DFT results

Compound	Symmetry	System	Functional	Remark	Result
(10-10)-oriented β-Si3N4 covered by NH2 and NH species at respective areal densities of 4.5 and 4.5 per nm²	-	etch step (*N)3Si(OH) + H2O(g) → (*N)2Si(OH)2 + *NH (H2O breaking the Si-N back bond, with a neighbouring group of the surface as the proton's relay), supercell cross-section 1.32 nm²	transition-state theory on HSE06-D3(BJ)//r2SCAN+rVV10	r2SCAN+rVV10 missed its lab check on barriers	base-10 logarithm of the reaction rate in s⁻¹ per unoccupied site, starting from the gaseous reactant at 1 Torr and 25 °C -37.6; base-10 logarithm of the reaction rate in s⁻¹ per unoccupied site, starting from the gaseous reactant at 1 Torr and 250 °C -20.8; base-10 logarithm of the reaction rate in s⁻¹ per unoccupied site, starting from the gaseous reactant at 1 Torr and 600 °C -11.8; log10 of the rate constant in s⁻¹ for passage from the adsorbed state through the TS at 25 °C -36.5; log10 of the rate constant in s⁻¹ for passage from the adsorbed state through the TS at 250 °C -15.8; log10 of the rate constant in s⁻¹ for passage from the adsorbed state through the TS at 600 °C -4.8
amorphous HfO2 layer between (001)-oriented Ti3AlC electrodes	-	Al on Hf's site (2.9 Å into the amorphous HfO2 from the electrode's outer plane; nearest its centre are Al at 0.0 Å, O at 1.7 Å and O at 1.8 Å) in a stack	PBEsol on r2SCAN geometries	atoms' shifts narrowly missed their lab check; one small model of the interface; includes a wider rearrangement of the stack; the stack's own moments are left out	O 1s ΔBE due to the defect (initial state, single atom, r = 3.1 Å from the defect centre) -0.47 eV; O 1s ΔBE due to the defect (initial state, single atom, r = 3.2 Å from the defect centre) 0.12 eV; Al 2p ΔBE due to the defect (initial state, single atom, r = 3.2 Å from the defect centre) 0.68 eV; Hf 4f ΔBE due to the defect (initial state, single atom, r = 3.3 Å from the defect centre) 0.18 eV; Ti 2p ΔBE due to the defect (initial state, single atom, r = 3.4 Å from the defect centre) -0.10 eV; mean defect-induced chemical shift of the oxygen 1s binding energy (initial state, 2 atoms at 3.4 Å from the defect centre) 0.10 eV
non-crystalline InGaZnO4 carrying 6.9 OH per nm² of surface	-	C atom (bonded to 2 H, N and C) of intact adsorbed (3-dimethylaminopropyl)dimethylindium, at a coverage of 0.86/nm²	HSE06 ΔSCF on r2SCAN+rVV10 geometries	not checked against measurements; one small patch, and a learned potential made the glass; the surface is metastable, as it has a lower form; partly dissociated, with a bond stretched by over 18%; a bond of the surface opens	core-level C 1s binding-energy shift (relative to C bonded to 2 H, N and C in gaseous InMe2(dmp)) -1.00 eV
H2 adsorbed on Rh(211) precovered with 5.6 Cl per nm²	-	1.07 nm² cell	optB88-vdW//rev-vdW-DF2	the same calculation in rev-vdW-DF2 missed its lab check on clean surfaces; it may split as it lands	adsorption energy relative to that on the clean surface (positive = destabilized) 0.30 eV
two GaSe-type Ga2SSe layers, Se-Ga-Ga-S (from the bottom) on S-Ga-Ga-Se (from the bottom), AbbA BccB stacked	-	anion positions in capital letters, lowest atomic plane first	rev-vdW-DF2 with spin-orbit coupling	not checked against measurements	energy of the top of the valence band measured from the vacuum level on the upper side, at 0.17 of the distance from Γ to K -6.021 eV; layer-projected weight of the valence band maximum (VBM) on layer 1 from the bottom 47 %; layer-projected weight of the valence band maximum (VBM) on layer 2 from the bottom 53 %; Γ-point CB edge position vs. top vacuum level -4.418 eV; proportion of the conduction-band-edge state localised in layer 1 from the bottom 51 %; proportion of the conduction-band-edge state localised in layer 2 from the bottom 49 %
aqueous-phase scission of the germanium–silicon bond in GeH2(SiH3)-SiH3 (a molecular model for SiGe) by the F⁻ ion	-	extra explicit H2O: 6, etchant: 1 mol/L, pathway: direct, no adduct	ωB97M-V/C-PCM//B3LYP-D4	this method missed its lab check	Gibbs energy change ΔG for forming the prereaction complex from the separated reactants at 25 °C 37.7 kJ mol⁻¹; Gibbs energy of the first intermediate relative to the separated reactants, with the bond broken and a new group on the center, 25 °C 165.3 kJ mol⁻¹; Gibbs free energy change at 25 °C from the separated reactants to the second intermediate, with the bond broken and a new group bonded to the central atom 155.4 kJ mol⁻¹; ΔG(separated reactants → H-transfer TS3) at 25 °C 161.2 kJ mol⁻¹; Gibbs free energy of the product complex relative to the separated reactants at 25 °C 47.1 kJ mol⁻¹
H at an interstitial site in a-SnO2	-	averaged across sites	HISS	a learned potential made the glass; not checked against measurements; some of its traps are shallow in r2SCAN, and may ionise in a larger cell	(1−/1+) CTL below the CBM -0.56 eV; EC − ε(+1/-1) after any downhill hop in each charge state -0.57 eV
amorphous Ga-Zn mixed oxide with a molar Ga-to-Zn ratio of 1:2	-	Ga atom (neighbours O at 1.85, 1.86 and 1.93 Å; H at 1.54 Å; nearest metal Ga at 3.03 Å; 1.54 Å from the defect) at an O vacancy holding one H (charge -1; as H on metal; the missing O was bonded to 1 Ga and 3 Zn; nearest metals Zn at 1.8 Å, Zn at 1.9 Å, Zn at 1.9 Å, Ga at 2.3 Å and Zn at 3.2 Å)	r²SCAN	such values missed their lab check; a learned potential made the glass; metals trap two of the electrons, and in HSE06 such forms are almost never as stable as charge +1	gallium-71 quadrupolar coupling C_Q -21.4 MHz; electric-field-gradient (EFG) asymmetry η 0.85
orthorhombic ordered Mg0.5Zn0.5O	Pmc21	Ba_{Mg}, ordered structure, atoms exchanged with the bulk elements	HSE06	not checked against measurements	formation energy ΔEf with the Fermi level at the center of the bandgap 1.79 eV; defect charge state q (EF at midgap) 0.00 e; defect formation energy at the valence band maximum (q = +1) 1.59 eV; defect formation energy at the valence band maximum (q = 0) 1.79 eV
TaI5/Al3Ta(110) (Al-terminated, Al precoverage 17.2 nm⁻²)	-	cell cross-section 1.4 nm^2	optB88-vdW//rev-vdW-DF2	the same calculation in rev-vdW-DF2 missed its lab check on clean surfaces; the surface itself rearranges; an adsorbed state may be short-lived	adsorption energy relative to that on the clean surface (positive = destabilized) 0.33 eV
amorphous InGaZnO_x (In/Ga/Zn molar ratio 1/2/1)	-	O atom (bonded to 3 Ga at 1.83 to 1.91 Å), defect-free quenched configuration #7	r2SCAN with semicore states	such values missed their lab check; a learned potential made the glass	¹⁷O quadrupole coupling constant (C_Q) 5.77 MHz
Au(111) (clean surface)	-	ordered monolayer of the phosphonic acid C12H11O3P (R-PO(OH)2 → RPO3H* + ½ H2, R = biphenyl-4-yl)	optB88-vdW on rev-vdW-DF2 geometries	this kind of calculation missed its lab check; without the herringbone reconstruction	most favourable monolayer density in terms of energy per molecule (of 3.43, 3.92 and 4.58) 4.58 molecules/nm²
adsorbate-free GaAs(111)A in its (2×2) phase	-	neutral N atom on As's site, periodic surface cell, 1.66 nm²	ωB97M-V//r2SCAN+rVV10	r2SCAN+rVV10 missed its lab check	segregation energy from layer 6 to a threefold site in layer 2, negative if favored -0.36 eV
reaction SiHCl3* → SiCl3* + H* on Si-terminated IrSi(011) (axes b < a < c) precovered with 2.5 CH2CHCH2 per nm²	-	cell cross-section 1.57 nm^2	harmonic transition-state theory on r2SCAN+rVV10//rev-vdW-DF2	the same calculation in rev-vdW-DF2 missed its lab check on clean surfaces' barriers; the saddle has no imaginary mode on a rigid slab; may be too fast, as any rise to the separated fragments isn't counted	decadic logarithm of the forward rate coefficient in s⁻¹ at 200 °C 2.7; decadic logarithm of the forward rate coefficient in s⁻¹ at 300 °C 4.4; decadic logarithm of the forward rate coefficient in s⁻¹ at 400 °C 5.5; log10(sr) at 300 °C, with sr the reactive sticking coefficient without blocking by the layer -8.3
zinc-blende AlP	-	Bi on Al's site	r2SCAN with HSE06 band edges	-	zero-phonon transition energy for hole capture by the q = 0 defect 1.35 eV; Franck–Condon relaxation energy on hole trapping by the 0 charge state 0.22 eV; mean phonon energy Eph for capture of a hole by the 0 charge state 39 meV; classical NMP hole-capture barrier (initial charge state 0) 1.50 eV; photoluminescence linewidth at 300 K for recombination of a valence-band hole with the defect in charge state 0 0.27 eV
fluorinated (-111) facet of m-ZrO2 carrying 18.0 F per square nanometre	-	reaction Zr* + 4 F* + THF(g) → Zr vacancy + ZrF4(THF)(g) at a top Zr atom (originally bonded to 6 F; already out on the surface, 6.4 Å from its lattice site), on a reconstructed surface, cell area 1.33 nm²	r2SCAN+rVV10	not checked against measurements; the surface has many rebuilt forms, and lower ones may exist; the surface is metastable, as it has a lower form	net reaction energy per atom removed 1.48 eV